interstitial H near the interface of amorphous Al2O3 on SnO(001), 0.4 Å into the amorphous Al2O3 from interface 1, bonded to 1 O at charge +1, bonded to 1 Sn at charge -1
functional: HISS
remark: one site in one model; one charge is only metastable; its depth differs with its charge; the same calculation in HSE06 missed its lab check
thermodynamic charge transition level ε(+1/-1) referenced to the SnO valence band maximum: 0.79 eV

Mo(110), with half a layer of O in threefold hollows (2×1), surface Mo atom (bonded to 2 O and 10 Mo, and to O of the adsorbate; 1.1 Å below the adsorbate-free surface's top heavy atom) beside reacted dicobalt hexacarbonyl tert-butylacetylene (rearranged), coverage 0.55 per nm²
functional: RPBE ΔSCF on r2SCAN+rVV10 geometries
remark: its lab check passed, but had no case like this; other products may be lower
Mo 3d5/2 binding energy (referenced to the Fermi level, calibrated to one measured line): 228.36 eV
ΔBE(Mo 3d5/2) vs. the substrate peak: 0.46 eV

4H-SiC (P63mc) with Be on 1.56% of the C sites (7.6×10²⁰ cm⁻³), periodic array of neutral dopants, site beside 4 Si (quasi-cubic), at the undoped r2SCAN lattice, site symmetry 3m, no spin-orbit coupling
functional: DFT (r2SCAN)
remark: not checked against measurements; another form is close in energy, and other methods may prefer it
magnetic moment per impurity atom: 2 Bohr magnetons
local magnetization on Be: 0.39 Bohr magnetons
magnetic moment on the neighbours of Be: 0.39 Bohr magnetons

Si2N2O-on-silicon system with (001) substrate orientation, N atom (bonded to 1 H at 1.03 Å and 3 Si at 1.83 to 1.93 Å; 4.6 Å from the defect's centre; 4.7 Å into the amorphous Si2N2O from the other interface) at an O vacancy (charge +2; 2.8 Å into the amorphous Si2N2O from the interface) in a stack
functional: hybrid DFT (HSE06)
remark: one small model of the interface
IAO-derived net atomic charge q(N) in the ground state: -0.94 e

anatase TiO2 (I41/amd), N on O's site, net spin 1 μB at charge +4 and 2 μB at charge +3, in a metastable form at charge +4
functional: hybrid DFT (HSE06)
remark: it has rearranged away from the named sites; one charge is never the lowest (negative U); such energies were too low in their lab check
vertical optical ionization energy, electron to the conduction band, initial charge state +3: 3.66 eV

1L MoS2 with 2.9 O_S substitutions per nm², recoil ejection of MoO2 from the surface, kick along the outward normal to the group MoO2 as a whole with ligands that it shared with its neighbours, which has 4 Mo-S and 4 O-Mo bonds to the surface and whose Mo lies 1.66 Å below the highest atom, 1.40 nm² cell at 0 K, one trajectory after a recoil of 19.18 eV
functional: r2SCAN molecular dynamics
potential energy gained by the system at time 122.3 fs: 12.66 eV
potential energy gained by the system at time 154.09 fs: 12.40 eV
potential energy gained by the system at time 190.76 fs: 13.03 eV
potential energy gained by the system at time 241.93 fs: 13.36 eV
potential energy gained by the system at time 298.08 fs: 14.69 eV
potential energy gained by the system at time 354.88 fs: 13.84 eV

missing arsenic atom near the interface of Al0.25Ga0.75As coherently grown on GaAs(001), 9.2 Å into the GaAs from interface 1, at a site bonded to 4 Ga
functional: HISS
remark: one site in one model; shallow levels aren't counted; the defect moves or rebonds away from this site
preferred charge state in the p-type limit (Fermi level at the GaAs VBM): 3 e
most stable defect charge when the Fermi energy is at the bottom of the GaAs conduction band: -3 e

isolated Bi adatom on Pd(111)
functional: transition-state theory on RPBE with PBEsol's prefactor
remark: the same calculation in r2SCAN+rVV10 missed its lab check on barriers; the slab's magnetism may be an artefact
site-to-site jump frequency per path along the easiest direction at 25 °C: 2.6e+10 s⁻¹
site-to-site jump frequency per path along the easiest direction at 100 °C: 6e+10 s⁻¹

the reaction Al(C2H5)(acac)* → Al(C2H5)* + acac* on Al-terminated Ni2Al3(10-11), acac: acetylacetonate
functional: harmonic transition-state theory on RPBE//rev-vdW-DF2
log10 of the forward rate constant in s⁻¹ at 200 °C: 0.9
log10 of the forward rate constant in s⁻¹ at 300 °C: 3.1
log10 of the forward rate constant in s⁻¹ at 400 °C: 4.6
common logarithm of the rate constant of the back reaction in s⁻¹ per site, at 300 °C and unit coverages: 3.8

bare TiN(100), ordered monolayer of the carboxylic acid C13H23F3O2 (R-COOH → RCOO* + ½ H2, R = 12,12,12-trifluorododecyl), 3.2 molecules per nm², 2 per cell
functional: BEEF-vdW on rev-vdW-DF2 geometries
remark: this kind of calculation missed its lab check; such changes were mostly too negative
work function difference (coated minus uncoated): 0.99 eV

amorphous In-Ga oxide (In:Ga = 1:1), O atom (bonded to 1 In and 2 Ga; 3.67 Å from the defect) at an O vacancy with one H 2.6 Å away (charge -1; as H on metal; the missing O was bonded to 2 In and 1 Ga; the metals nearest to the vacant site are Ga at 1.6 Å, In at 1.9 Å, In at 2.0 Å, Ga at 3.6 Å and In at 3.7 Å)
functional: DFT (r2SCAN)
remark: not checked against measurements; a learned potential made the glass; metals trap two of the electrons, and in HSE06 such forms are almost never as stable as charge +1; without the cell's charged background, about 0.2 eV higher per unit of positive charge; with the core hole its sign may differ
initial-state O 1s core-level binding energy shift relative to the O average in the defect-free film: -0.04 eV
O 1s binding energy shift without final-state effects, relative to the same atom in the absence of the defect: -0.06 eV

reaction Rh(cod)(Cp)* + O* → Rh(cod)* + cyclo[CH(O)CHCHCHCH]* on Rh(211), cod: 1,5-cyclooctadiene
functional: harmonic transition-state theory on optB88-vdW//rev-vdW-DF2
remark: the same calculation in rev-vdW-DF2 missed its lab check on barriers; an adsorbate's ring lies on the surface, and has nearly left its metal; only an estimate, as no saddle converged
log10 of the site-normalized forward rate constant in s⁻¹ at unit coverages, 200 °C: -0.7
log10 of the site-normalized forward rate constant in s⁻¹ at unit coverages, 300 °C: 1.5
log10 of the site-normalized forward rate constant in s⁻¹ at unit coverages, 400 °C: 3.2

α-Al2O3 (0001) (hydroxylated, bridging OH: 15.3 nm⁻²), C atom (in a molecule with no bond to the surface; bonded to 3 H and C) of intact adsorbed EtCOOH, coverage 0.73 per nm²
functional: PBEsol ΔSCF on r2SCAN+rVV10 geometries
remark: not checked against measurements
C 1s core-level shift relative to C bonded to 3 H and C in gas-phase EtCOOH: -0.89 eV

cubic calcium difluoride, interstitial Cl (Cl_i)
functional: hybrid DFT (HSE06)
remark: a lower state may be missing; the guest may have taken a host atom's site; the carriers may be the host's own; a charge may not be stable; the host's gap may be too narrow; this method missed its lab check
(3+/+) defect level above the top of the valence band: 0.96 eV
(3+/+) defect level below the bottom of the conduction band: 8.48 eV

non-crystalline In–Ga–Zn oxide with [In]:[Ga]:[Zn] = 2:3:1, O atom (bonded to 1 In and 2 Ga; 2.56 Å from the defect) at an O vacancy with one H 2.9 Å away (charge -1; as H on metal; the missing O was bonded to 1 In and 2 Ga; the metals nearest to the vacant site are Ga at 1.4 Å, Ga at 1.6 Å, In at 2.2 Å, Ga at 2.8 Å and Ga at 3.5 Å)
functional: HSE06 on r2SCAN geometries
remark: such values missed their lab check; a learned potential made the glass; metals trap two of the electrons, and in HSE06 such forms are almost never as stable as charge +1
¹⁷O quadrupolar coupling constant C_Q: 4.54 MHz

one Sr atom on free-standing monolayer 1H-MoSe2 with O in place of one Se of the upper face
functional: rev-vdW-DF2 on r2SCAN+rVV10 geometries
remark: the same calculation in r2SCAN+rVV10 missed its lab check
E_bind at the most favourable binding site, free-atom reference, positive when bound: 1.95 eV
energy at the penetration transition state, referenced to the free atom: 3.20 eV
most favorable site energy, adatom on the perfect sheet as reference: -0.95 eV
ETS for penetration vs. adatom on the pristine sheet: 4.20 eV

Zr(CH3C(CH2)CH3)I3 adsorbed on Al-terminated D023-ZrAl3(110)
functional: r2SCAN+rVV10//rev-vdW-DF2
remark: the same calculation in rev-vdW-DF2 missed its lab check
energy of formation from Zr(s), CH4(g), HI(g) and H2(g): -3.73 eV

2H-MoSe2 (P63/mmc), interstitial Co
functional: r2SCAN+rVV10 with HSE06 band edges
remark: a lower state may be missing; a charge may not be stable; such peaks were too low in GaN
PL band maximum ħω_max for radiative capture of a VBM hole in charge state 0: 0.58 eV

F occupying the oxygen site in underdense a-InGaZnO4 (ρ = 5.24 g cm⁻³), at an O site originally bonded to Zn at 1.99 Å, Zn at 2.00 Å, In at 2.05 Å, In at 2.16 Å
functional: DD-PBE0
remark: a learned potential made the glass; not checked against measurements; one site in one model; one of its charges may have a lower form; the ion has left its site, so it's more like an interstitial near a neutral vacancy; includes a lasting rearrangement of the glass
(+/-) defect level below the bottom of the conduction band: 0.07 eV

gas-phase ion-pair formation e⁻ + La(SiMe3)Cl2 → LaCl2⁻ + SiMe3⁺ + e⁻
functional: B2GP-PLYP-D3(BJ)//ωB97X-D3(BJ)
remark: not checked against measurements
thermodynamic threshold (T = 0 K): 7.27 eV

the gas-phase ligand exchange PtCl2(CO)2 + Al(C2H5)3 → Pt(C2H5)Cl(CO)2 + Al(C2H5)2Cl
functional: r2SCAN-D4//ωB97X-D3(BJ)
remark: not checked against measurements
activation enthalpy at 298 K relative to the separated reactants on the singlet surface: -14.7 kJ/mol

nitrogen vacancy with an added hydrogen atom near the interface of Al2O3 deposited on GaN(0001), 6.2 Å into the GaN from interface 2, the N face, (000-1), of GaN against Al2O3
functional: TASK
remark: one site in one model; a metastable level in HSE06; the same calculation in HSE06 missed its lab check
thermodynamic charge transition level ε(+1/0) referenced to the GaN valence band maximum: 1.47 eV

subsurface interstitial N under the Ru(10-11) surface, 1.5 N atoms/nm², most stable site 2.15 to 4.3 Å deep
functional: r2SCAN+rVV10 on rescaled rev-vdW-DF2 geometries
remark: the same calculation in rev-vdW-DF2 missed its lab check on pure metals
reaction energy ΔE for NH3(g) → absorbed N + 3/2 H2(g) (ΔE < 0 exothermic): 2.58 eV
E_rel with respect to N_ads: 2.87 eV

an extra Ag atom in amorphous Ta2O5, charge +1, mean over cells
functional: HSE06 on r2SCAN geometries
remark: not checked against measurements; a learned potential made the glass; a lower path may be missing
migration energy barrier to a distance of 10 Å, referenced to the lowest site: 1.45 eV